DFT-HSE06 predicts that As substituting for Si at the Σ5 (210)[001] symmetric tilt grain boundary in diamond-cubic Si (charge state 0, one solute atom per 0.99 nm²) (remark: not checked against measurements; a carrier is delocalized, so it depends on the cell's size) has a minimum segregation energy over all sites, relative to a substitutional site in bulk Si (negative if bound) of -0.10 eV.